DFT results

Compound & Space group & System & Functional & Surface energy per unit area [J/m²] \\
\hline
NaHf4Sn2Si & I4/mcm & (110) surface & r²SCAN & 0.90 \\